Calculated properties

crystal  symmetry  case  theory  remark  result
H-transfer step from adsorbed CH3C(CH)CH3 to the Ni(111) surface, CH3C(CH)CH3* → CH3C(C)CH3* + H*  -  -  harmonic transition-state theory on optB88-vdW//rev-vdW-DF2  the same calculation in rev-vdW-DF2 missed its lab check on barriers  log10 of the forward rate constant in s⁻¹ at 200 °C 11.1; log10 of the forward rate constant in s⁻¹ at 300 °C 11.6; log10 of the forward rate constant in s⁻¹ at 400 °C 11.9; log10 of the site-normalized backward rate constant in s⁻¹ at unit coverages, 300 °C 7.0
monoclinic HfO2  P21/c  Sn on Hf's site next to interstitial H, charge +1, C1 symmetry, local vibrational mode: the 2nd highest of 2, a bend or wag of H across its bond to O  PBEsol at r2SCAN's lattice  -  harmonic frequency ω 940 cm⁻¹
a-TiO2 (4.1 OH/nm²)  -  reaction C4H9S* + H* → BuSH at a full inhibitor layer of butanethiol (bound by BuSH + OH* → C4H9S* + H2O; 2.7 per nm²), 1.46 nm² cell  transition-state theory on ωB97M-V//r2SCAN+rVV10  r2SCAN+rVV10 missed its lab check on layers' densities and losses; a higher saddle may lie on the way; one patch of a glass that a learned potential made; the loss may only thin the layer; the reference surface relaxed to a lower form  common logarithm of the net per-site reaction rate in s⁻¹ at 150 °C, competition from other reactions ignored 1.3; common logarithm of the net per-site reaction rate in s⁻¹ at 250 °C, competition from other reactions ignored 3.5; common logarithm of the net per-site reaction rate in s⁻¹ at 350 °C, competition from other reactions ignored 5.0; common logarithm of the net per-site reaction rate in s⁻¹ at 450 °C, competition from other reactions ignored 6.1
zinc-blende AlP  F-43m  silicon at the aluminum position (Si_Al), charge +1, no free-carrier scattering, 1e20 defects/cm³  HSE06 (partly with r2SCAN force constants) + T-matrix and Boltzmann transport  the same calculation in r2SCAN missed its lab check on dopants that give free carriers; the defect's scattering is probably a little low  κ_lat at room temperature with boundary scattering (L = 20 nm) 12.9 W/(m·K); κ_lat at room temperature with boundary scattering (L = 100 nm) 30.9 W/(m·K); κ_lat at room temperature with boundary scattering (L = 1000 nm) 61.3 W/(m·K)